Task: estimate the r²SCAN with HSE06 band edges result for a C_Mg center in normal spinel magnesium aluminate (remark: such peaks were too low in GaN).
Answer: free-to-bound emission peak (radiative hole capture, initial q = 0) 2.02 eV

Q: What does transition-state theory on optB88-vdW//r²SCAN+rVV10 give for the reaction Co(CO)3(NO) → Co(CO)2(NO)* + CO on amorphous Si3N4, surface groups: 4.3 NH2/nm² + 4.3 NH/nm² (cell footprint 1.16 nm², gas pressure set to 10 Pa) (remark: r2SCAN+rVV10 missed its lab check on sticking probabilities; its edge-sharing tetrahedra may be unusually reactive; one patch of a glass that a learned potential made; the adsorbed and transition states count from slightly different forms of the surface; the slab has a lower form)?
A: The Arrhenius activation energy Ea with the adsorbed state as initial state, T = 250 °C is 0.98 eV and the log10 of the surface reaction rate constant relative to the adsorbed state, k in s⁻¹, T = 250 °C is 3.4.

Task: estimate the DFT-HSE06 result for H_O (one H on an O site) in amorphous In-Ga-Zn oxide with In:Ga:Zn = 1:1:2 (average, 3 sites, each with 1 Ga + 2 Zn around it) (remark: a learned potential made the glass; not checked against measurements; leaves out levels buried in the valence band; some of its traps are shallow in r2SCAN, and may ionise in a larger cell).
Answer: filled KS defect level vs. CBM, q = -1 -0.71 eV

Task: estimate the DFT-r2SCAN result for a V_Si center in alpha-quartz silica (spin-polarized, total moment 0 μB at charge state 0 and 1 μB at charge state -1, not the lowest-energy structure but a metastable one at charge state 0) (remark: may be a broken-symmetry spin state; one charge is never the lowest (negative U)).
Answer: mass-weighted displacement ΔQ between charge states 0 and -1 6.19 amu^½ Å and ΔR_max between charge states 0 and -1 0.49 angstrom

Q: What does r²SCAN+rVV10 give for an unsupported w-GaN(10-10) film (P6_3mc, 6 cation layers) ((2×1) cell, 3 HF(ads)/33 Å² on each side) (remark: not checked against measurements)?
A: The distance between cation planes 1 and 2, counting inward from the surface (average of top and bottom faces) is 2.752 angstrom, the distance between cation planes 2 and 3, counting inward from the surface (average of top and bottom faces) is 2.754 angstrom and the distance between cation planes 3 and 4, counting inward from the surface (average of top and bottom faces) is 2.755 angstrom.

Task: estimate the r²SCAN+rVV10 result for tricarbonyl(trimethylenemethane)ruthenium adsorbed on amorphous Al2O3 film surface with an areal OH density of 7.2/nm² (1.11 nm² periodic slab model) (remark: not checked against measurements; one patch of a glass that a learned potential made; the slab has a lower form).
Answer: E_ads of the molecule (negative = bound) -0.78 eV

Task: estimate the DFT-r2SCAN result for an O atom (bonded to 2 In and 1 Ga; 3.39 Å from the defect) at an O vacancy (charge +2; the missing O was bonded to 2 In and 1 Zn; nearest metals In at 2.2 Å, Zn at 2.5 Å, Ga at 2.9 Å, In at 3.4 Å and Zn at 3.5 Å) in InGaZnO4 quenched into the amorphous state at 3 K ps⁻¹ (remark: not checked against measurements; a learned potential made the glass; without the cell's charged background, about 0.2 eV higher per unit of positive charge; with the core hole its sign may differ).
Answer: initial-state oxygen 1s core-electron binding energy minus its mean value in the film without defects 0.01 eV and ΔEB(O 1s, initial state) with respect to the same site in the defect-free cell 0.21 eV

Q: What does B2GP-PLYP-D3(BJ)//ωB97X-D3(BJ) give for the loss of F⁻ from CHFBr on gas-phase electron attachment to leave neutral CHBr (remark: not checked against measurements; a ground state's spin is unsure)?
A: The thermochemical threshold at 0 K is 1.51 eV.

Task: estimate the CCSD(T)//ωB97X-D3(BJ) result for the gas-phase oxidative addition CuCp + H2 → CuH2Cp (remark: the same calculation in ωB97M-V missed its lab check on transition metals' reaction enthalpies; a large T1 diagnostic; a species has a lower, rearranged form; a species is a high-lying triplet, not what would really form).
Answer: enthalpy of reaction at 298 K 239.1 kJ mol⁻¹

Q: What does HSE06 on r²SCAN+rVV10 geometries give for Ruddlesden-Popper Sr2TiO4 ((001) film at +3% biaxial strain, space group Fmm2) (remark: not checked against measurements; functionals give different space groups)?
A: The calculated Eg is 3.6 eV.

Q: What does ωB97M-V/C-PCM//B3LYP-D4 give for Si–O bond cleavage in Si(OH)3-OSi(OH)3 (a cluster model of SiO2) by F⁻ in aqueous solution (3 additional explicit H₂O, etchant at 1 mol L⁻¹, associative reaction path) (remark: this method missed its lab check)?
A: The Gibbs free energy of the reactant complex relative to the separated reactants at 25 °C is -13.8 kJ mol⁻¹, the ΔG‡(TS1) vs. separated reactants (Si–F formation, 25 °C) is 15.7 kJ mol⁻¹, the relative Gibbs energy of the intermediate adduct (25 °C, separated reactants taken as zero) is 0.6 kJ mol⁻¹, the G(TS2) − G(separated reactants) for the Si–O bond-breaking step at 25 °C is 40.8 kJ mol⁻¹ and the relative free energy of the product complex (PC) at 25 °C, with the sum of the isolated reactants set to zero is 15.5 kJ mol⁻¹.

Q: What does r²SCAN-D4//ωB97X-D3(BJ) give for the gas-phase dissociative electron attachment e⁻ + APTES → CH3CH2OSi(OCH2CH3)CH2CH2CH2NH2⁻ + OEt (parent molecule: (3-aminopropyl)triethoxysilane) (remark: not checked against measurements; a structure keeps a stray imaginary mode)?
A: The thermochemical threshold at 0 K is 3.69 eV.